compound; symmetry; system; theory; remark; surface energy per unit area [J/m2]
magnesium titanate; P-1, no. 2; (100) surface plane, 5.0-Å-thick slab; rigid-ion Morse (force field); -; 0.71
V2Pd5; C2/c, no. 15; (001) surface plane, 3.5-Å-thick slab; HSE06; doubtful: it includes the strain energy of another functional's geometry; 1.53
SrAgO2; C2/m, no. 12; (110) surface plane, 8.6-Å-thick slab; r2SCAN+rVV10; -; 1.51
Ag2Cu7; I4/mmm; (110) surface, 5.8 Å film; MEAM (force field); -; 1.17
CrCo; Pmma, no. 51; (001) surface plane, 17.2-Å-thick slab; PBEsol; -; 3.39
RuRh3; P63/mmc, no. 194; (0001) surface plane, 6.5-Å-thick slab; PBEsol; -; 2.59
Mg4PdBi; C2/c; (001) surface, 10.5 Å film; TM; doubtful: it includes the strain energy of another functional's geometry; 0.96
Pd3Bi; Pmma, no. 51; (100) surface plane, 16.4-Å-thick slab; MACE-MPA-0 (machine-learned potential); -; 0.90
Zr2Ti2CN3; R3m; (11-20) surface, 4.7 Å film; WC; doubtful: it includes the strain energy of another functional's geometry; 3.23
BeZn3SeTe3; Cm, no. 8; (010) surface plane, 6.2-Å-thick slab; r2SCAN; -; 0.30
ordered Cs0.25Rb0.75Au; R-3m, no. 166; (11-20) surface plane, 11.5-Å-thick slab; AM05; doubtful: it includes the strain energy of another functional's geometry; 0.23
Au2AgZn; R-3m; (10-10) surface, 8.4 Å film; HSE06; doubtful: it includes the strain energy of another functional's geometry; 0.83
Ti5Sb; Cmmm, no. 65; (010) surface plane, 6.5-Å-thick slab; PET-MAD-S 1.6 (machine-learned potential); -; 2.33
ZrPdSb; Pnma; (001) surface, 15.8 Å film; r2SCAN; -; 1.49
Ca3Ga4Al2; C2/m; (010) surface, 8.8 Å film; LDA; doubtful: it includes the strain energy of another functional's geometry; 1.15
MgSc4Ag5; P4/mmm, no. 123; (110) surface plane, 9.4-Å-thick slab; PBEsol; -; 1.19